First-principles data

At the PBEsol level, Ti₃CAsN (P3̄m1) shows a density of states within about 0.4 eV of the Fermi level of 0.398 states/eV per atom.
At the HISS level, HfTi₇N₄(010) (Imm2) (d_slab = 3.5 Å) (remark: doubtful: it includes the strain energy of another functional's geometry) shows a surface energy of 2.57 J/m².
At the MACE-MPA-0 (machine-learned potential) level, HfTi₃Pt₆Ni₆ (Fmm2) shows a formation energy of -0.73 eV per atom.
At the HSE06 level, P substituting for O (site 2 of 3) in Sr2Hf3O8 (C2/m) (1 in 16) shows a lattice constant a of 12.24 Å, a lattice constant b of 6.630 Å, a lattice constant c of 5.473 Å, a mean distance from the doped site to its 2 nearest neighbours of 2.595 Å and a change in volume per atom of 3.526 %.
At the r2SCAN+rVV10 level, gold on the silver site in AgCuFe₂O₄ (P6̄m2) (1 in every 4 substituted) shows a net spin moment of the cell of 40 μB and a largest spin moment on one atom of 4.052 μB.
At the r2SCAN+SOC level, Sr4Sb2N (I4/mmm) shows a density of states within about 0.2 eV of the Fermi level of 0.616 states/eV per atom.
According to PET-OMat-S (machine-learned potential), Cs substituting for Rb in RbCu2VS4 (Ama2) (1 in 4) has a substitution energy of -0.15 eV.
At the HSE06 level, Ba2Cu2HfS5 (C2/m) (remark: doubtful: it includes the strain energy of another functional's geometry) shows a formation energy of -1.62 eV per atom.